Simulation summary

compound & space group & method & remark & result \\
\hline
TiPdNiSi & F$\bar{4}$3m, #216 & hybrid DFT (HSE06) & - & density of states within about 0.2 eV of the Fermi level 0.373 states/eV per atom; mean Fermi velocity 4.491 10⁵ m/s \\
LaAuAs & P3m1, #156 & DFT (PBEsol) & without LO-TO splitting & highest zone-center phonon frequency 194 cm-1 \\